Task: estimate the r2SCAN result for AgZn$_2$AlSe$_4$ in I-42m.
Answer: total magnetic moment per atom 0.00 μB/atom

Q: What does r2SCAN's bands fitted to HSE06's (with spin-orbit coupling) give for In$_2$SbP in I-42d?
A: The E$_g$ used (HSE06+SOC) is 0.91 eV.

Q: What does r2SCAN give for V$_6$GeSi in Pm-3 (remark: the magnetic order is undecided)?
A: The largest local moment is 0.16 Bohr magnetons, the saturation magnetic polarisation J$_s$ is 0.15 T, the absolute DOS spin polarization at E$_F$ is 43 % and the energy gain of the FM state over the most stable alternative spin configuration is 4 meV per magnetic atom.

Q: What does r2SCAN give for the (112) facet of V$_6$AlGe in P4/mmm?
A: The E$_{surf}$ is 2.22 J m-2.

Task: estimate the r2SCAN result for NaErP2S6 in P-1.
Answer: bulk elastic modulus 30 GPa

Task: estimate the r2SCAN result for BaCo$_2$Si$_2$ in I4/mmm.
Answer: min. mode Gruneisen parameter at Γ (wavenumbers over 50 cm⁻¹) 0.54, −∂ln ω/∂ln V of the highest-frequency phonon at Γ 0.92, pressure coefficient of the highest zone-center phonon frequency 5.01 cm⁻¹ per GPa, maximum zone-center phonon frequency without the nonanalytic correction 401 cm⁻¹, pressure coefficient of the highest-frequency Raman mode 5.01 cm⁻¹ per GPa and bulk modulus K under hydrostatic loading 74 GPa

Q: What does r2SCAN give for the (331) facet of Hf$_2$TcAl in Fm-3m?
A: The E$_{surf}$ is 2.10 J m-2.

Task: estimate the PBEsol, with HSE06's band energies result for MgIn$_2$SnO$_6$ in R3 (carriers: holes).
Answer: hole mobility μ$_h$ along the most favorable axis, calculated with full matrix elements 6 cm2/V·s, in-plane hole mobility (ab plane of a tetragonal, trigonal or hexagonal crystal) 6 cm2/V·s, hole mobility parallel to the c axis of a uniaxial crystal 6 cm2/V·s, μ(m*$_{DOS}$/m$_0$)^(3/2) for holes 150 cm2/V·s, hole momentum relaxation time 10 fs and absolute value of the Seebeck coefficient S at p = 10¹⁸ cm⁻³ (p-type, same model) 720 μV/K